Calculated properties

## Si–N bond-breaking reaction between H3PO4 and Si(NHSiH3)2(NH2)-NH2 (silicon nitride in the cluster approximation) under aqueous conditions, 3 extra explicit H2O, [etchant] = 1 M, associative alternative to the lowest pathway found
r²SCAN-D4/SMD//B3LYP-D4 results
remark: this method missed its lab check; ωB97M-V's Si-N barriers are far below those from measured etch rates
Gibbs energy barrier at 25 °C (largest rise from the reactants or any minimum reached first): 21.7 kJ/mol

## the aqueous cleavage of the Zr-O bond of Zr(OH)3-OZr(OH)3 (a cluster model of ZrO2) by H2PO4⁻, 3 further explicit waters, etchant at 1 mol/L, an alternative to the lowest path found, a path on which the metal first binds the new group
PBE0-D3(BJ)/SMD//B3LYP-D4 results
remark: this method missed its lab check; the metal has fewer neighbors than in many solids, so may react far more easily than its film; the metal may hold too few waters; ωB97M-V's barriers on metals are below measured ones; forms with a further bridge, which can be much lower, were left out
Gibbs energy barrier at 25 °C (largest rise from the reactants or any minimum reached first): 41.0 kJ/mol

## reaction in which H2SO5 oxidizes the Si-Si bond of the silicon model cluster Si(SiH3)3-SiH3 in water, microsolvated by 3 additional waters, 1 M etchant with its components preassociated, oxidation in a single step
r²SCAN-D4/SMD//B3LYP-D4 results
remark: this method missed its lab check; another saddle is lower in this method
Gibbs energy barrier at 25 °C (largest rise from the reactants or any minimum reached first): 92.7 kJ/mol
log10 of the Eyring rate per bond in s⁻¹ (25 °C, 1 mol/L of preassociated etchant): -3.5

## aqueous cleavage of the Si-N bond of the silicon oxynitride cluster model Si(OSiH3)(NH2)2-NHSiH3 by OH⁻ with N(CH3)4⁺, microsolvated by 3 additional H2O, c(preassociated etchant) = 1 mol/L, associative path
ωB97M-V/C-PCM//B3LYP-D4 results
remark: this method missed its lab check; probably overstates the barrier, as another protonated group would leave first; ωB97M-V's Si-N barriers are far below those from measured etch rates
Gibbs energy barrier at 25 °C (largest rise from the reactants or any minimum reached first, even off the path): 64.3 kJ/mol
log10 of the Eyring rate per bond in s⁻¹ (25 °C, 1 mol/L of preassociated etchant): 1.5